- TaW3 in Fm-3m: r2SCAN average volume of tantalum atoms by Bader partitioning 14.0 Å³, average volume of tungsten atoms by Bader partitioning 17.1 Å³
- Y₆C₂PTe₃ in C2/m: r2SCAN average volume of yttrium atoms by Bader partitioning 15.5 Å³, average volume of carbon atoms by Bader partitioning 23.2 Å³, average volume of phosphorus atoms by Bader partitioning 30.6 Å³, average volume of tellurium atoms by Bader partitioning 37.6 Å³
- YZrIr in P-62m: r2SCAN average volume of yttrium atoms by Bader partitioning 16.0 Å³, average volume of zirconium atoms by Bader partitioning 16.6 Å³, average volume of iridium atoms by Bader partitioning 34.1 Å³
- Mg₅NbIr₆ in Immm: r2SCAN average volume of magnesium atoms by Bader partitioning 4.8 Å³, average volume of niobium atoms by Bader partitioning 11.6 Å³, average volume of iridium atoms by Bader partitioning 24.0 Å³
- LaCoN₃ in Cmmm: r2SCAN average volume of lanthanum atoms by Bader partitioning 18.7 Å³, average volume of cobalt atoms by Bader partitioning 11.9 Å³, average volume of nitrogen atoms by Bader partitioning 11.3 Å³
- Ga₂GeCl₈ in C2/m: r2SCAN+rVV10 average volume of gallium atoms by Bader partitioning 10.9 Å³, average volume of germanium atoms by Bader partitioning 16.8 Å³, average volume of chlorine atoms by Bader partitioning 31.9 Å³
- Hg₂CdF₆ in P4₂/mnm: r2SCAN average volume of mercury atoms by Bader partitioning 18.8 Å³, average volume of cadmium atoms by Bader partitioning 14.8 Å³, average volume of fluorine atoms by Bader partitioning 15.5 Å³
- Sc₅BeAl₄ in P4/mmm: r2SCAN average volume of scandium atoms by Bader partitioning 12.6 Å³, average volume of beryllium atoms by Bader partitioning 18.9 Å³, average volume of aluminum atoms by Bader partitioning 26.0 Å³